Computed values

We ran binary-encounter-Bethe (BEB) theory on Hartree-Fock orbitals with an ωB97M-V threshold on gaseous SbMe2(SMe) (name: (methanethiolato)dimethylantimony) (remark: this method missed its lab check) and found that its maximum total EI cross section is 17.4 Å².
When gaseous RuBr(CO)2 (name: bromodicarbonylruthenium) is calculated with binary-encounter-Bethe (BEB) theory on G0W0 levels//ωB97X-D3(BJ) (remark: not checked against measurements), the maximum total EI cross section is 15.8 Å² and the electron ionization (EI) cross-section peak energy is 78 eV.
When gaseous WH (name: tungsten monohydride) is calculated with binary-encounter-Bethe (BEB) theory on G0W0 levels//ωB97X-D3(BJ) (remark: not checked against measurements), the maximum total EI cross section is 8.11 Å² and the electron ionization (EI) cross-section peak energy is 54 eV.
When gaseous InH2Br (name: bromodihydridoindium) is calculated with binary-encounter-Bethe (BEB) theory on G0W0 levels//ωB97X-D3(BJ) (remark: this method missed its lab check), the maximum total EI cross section is 9.57 Å².
We ran binary-encounter-Bethe (BEB) theory on G0W0 levels//ωB97X-D3(BJ) on gaseous Mo(allyl)3 (name: tris(allyl)molybdenum) (remark: not checked against measurements) and found that its maximum total EI cross section is 32.8 Å² and its electron ionization (EI) cross-section peak energy is 68 eV.
When gaseous ReO(OH) (name: hydroxooxorhenium) is calculated with binary-encounter-Bethe (BEB) theory on G0W0 levels//ωB97X-D3(BJ) (remark: not checked against measurements), the maximum total EI cross section is 9.31 Å² and the electron ionization (EI) cross-section peak energy is 78 eV.
We ran binary-encounter-Bethe (BEB) theory on G0W0 levels//ωB97X-D3(BJ) on gaseous La(NMe2)2(OH) (name: bis(dimethylamido)(hydroxo)lanthanum) (remark: not checked against measurements) and found that its maximum total EI cross section is 26.6 Å² and its electron ionization (EI) cross-section peak energy is 72 eV.
When gaseous Ru(OMe) (name: methoxoruthenium) is calculated with binary-encounter-Bethe (BEB) theory on G0W0 levels//ωB97X-D3(BJ) (remark: not checked against measurements), the maximum total EI cross section is 13.3 Å² and the electron ionization (EI) cross-section peak energy is 72 eV.
We ran binary-encounter-Bethe (BEB) theory on Hartree-Fock orbitals with an ωB97M-V threshold on gaseous SiMe3 (name: trimethylsilyl radical) (remark: this method missed its lab check) and found that its maximum total EI cross section is 12.5 Å².
When gaseous SrO (name: strontium monoxide) is calculated with binary-encounter-Bethe (BEB) theory on G0W0 levels//ωB97X-D3(BJ) (remark: this method missed its lab check), the maximum total EI cross section is 10.2 Å².
When gaseous GeH3Me (name: methylgermane) is calculated with binary-encounter-Bethe (BEB) theory on G0W0 levels//ωB97X-D3(BJ) (remark: this method missed its lab check), the maximum total EI cross section is 8.04 Å².
We ran binary-encounter-Bethe (BEB) theory on G0W0 levels//ωB97X-D3(BJ) on gaseous S(OiPr)2 (name: diisopropoxosulfur) (remark: this method missed its lab check) and found that its maximum total EI cross section is 24.4 Å².
When gaseous MgCl(NEt2) (name: chloro(diethylamido)magnesium) is calculated with binary-encounter-Bethe (BEB) theory on Hartree-Fock orbitals with an ωB97M-V threshold (remark: this method missed its lab check), the maximum total EI cross section is 18.7 Å².
When gaseous GeCl2(OMe2) (name: dichloro(dimethyl ether)germanium) is calculated with binary-encounter-Bethe (BEB) theory on Hartree-Fock orbitals with an ωB97M-V threshold (remark: this method missed its lab check), the maximum total EI cross section is 16.5 Å².
When gaseous Ge(OAc)2 (name: bis(acetato)germanium) is calculated with binary-encounter-Bethe (BEB) theory on G0W0 levels//ωB97X-D3(BJ) (remark: this method missed its lab check), the maximum total EI cross section is 18.8 Å².
When gaseous YCl3(thf) (name: trichloro(tetrahydrofuran)yttrium) is calculated with binary-encounter-Bethe (BEB) theory on G0W0 levels//ωB97X-D3(BJ) (remark: not checked against measurements), the maximum total EI cross section is 26.7 Å² and the electron ionization (EI) cross-section peak energy is 72 eV.
We ran binary-encounter-Bethe (BEB) theory on Hartree-Fock orbitals with an ωB97M-V threshold on gaseous Mn(CF3)(CO)5 (name: pentacarbonyl(trifluoromethyl)manganese) (remark: not checked against measurements; its ionization threshold is unsure) and found that its maximum total EI cross section is 19.5 Å² and its electron ionization (EI) cross-section peak energy is 110 eV.
When gaseous SnCl3(StBu) (name: (tert-butanethiolato)trichlorotin) is calculated with binary-encounter-Bethe (BEB) theory on G0W0 levels//ωB97X-D3(BJ) (remark: this method missed its lab check), the maximum total EI cross section is 28.7 Å².
When gaseous ReO2Cl3 (name: trichlorodioxorhenium) is calculated with binary-encounter-Bethe (BEB) theory on G0W0 levels//ωB97X-D3(BJ) (remark: not checked against measurements), the maximum total EI cross section is 17.0 Å² and the electron ionization (EI) cross-section peak energy is 78 eV.
When gaseous ZnMe(OSiH3) (name: methyl(siloxo)zinc) is calculated with binary-encounter-Bethe (BEB) theory on Hartree-Fock orbitals with an ωB97M-V threshold (remark: this method missed its lab check), the maximum total EI cross section is 10.9 Å².
When gaseous ZrO(OH)2 (name: dihydroxooxozirconium) is calculated with binary-encounter-Bethe (BEB) theory on G0W0 levels//ωB97X-D3(BJ) (remark: not checked against measurements), the maximum total EI cross section is 10.7 Å² and the electron ionization (EI) cross-section peak energy is 87 eV.
When gaseous SiH2(NMe3) (name: dihydrido(trimethylamine)silicon) is calculated with binary-encounter-Bethe (BEB) theory on Hartree-Fock orbitals with an ωB97M-V threshold (remark: this method missed its lab check), the maximum total EI cross section is 15.1 Å².
We ran binary-encounter-Bethe (BEB) theory on Hartree-Fock orbitals with an ωB97M-V threshold on gaseous InF2I (name: difluoroiodoindium) (remark: this method missed its lab check) and found that its maximum total EI cross section is 9.58 Å².
When gaseous GaH2Br (name: bromodihydridogallium) is calculated with binary-encounter-Bethe (BEB) theory on Hartree-Fock orbitals with an ωB97M-V threshold (remark: this method missed its lab check), the maximum total EI cross section is 7.84 Å².
We ran binary-encounter-Bethe (BEB) theory on G0W0 levels//ωB97X-D3(BJ) on gaseous InH3(PH3) (name: trihydrido(phosphine)indium) (remark: this method missed its lab check) and found that its maximum total EI cross section is 10.8 Å².
When gaseous SiH3Br (name: bromosilane) is calculated with binary-encounter-Bethe (BEB) theory on G0W0 levels//ωB97X-D3(BJ) (remark: this method missed its lab check), the maximum total EI cross section is 8.77 Å².
We ran binary-encounter-Bethe (BEB) theory on G0W0 levels//ωB97X-D3(BJ) on gaseous HfCp2Cl (name: chlorobis(cyclopentadienyl)hafnium) (remark: not checked against measurements) and found that its maximum total EI cross section is 33.1 Å² and its electron ionization (EI) cross-section peak energy is 68 eV.
When gaseous GaMe(vinyl) (name: methyl(vinyl)gallium) is calculated with binary-encounter-Bethe (BEB) theory on Hartree-Fock orbitals with an ωB97M-V threshold (remark: this method missed its lab check), the maximum total EI cross section is 11.3 Å².
We ran binary-encounter-Bethe (BEB) theory on Hartree-Fock orbitals with an ωB97M-V threshold on gaseous GeCl3(NC4H8) (name: trichloro(pyrrolidino)germane) (remark: this method missed its lab check) and found that its maximum total EI cross section is 22.9 Å².
When gaseous ZnCl(NEt2) (name: chloro(diethylamido)zinc) is calculated with binary-encounter-Bethe (BEB) theory on G0W0 levels//ωB97X-D3(BJ) (remark: this method missed its lab check), the maximum total EI cross section is 20.1 Å².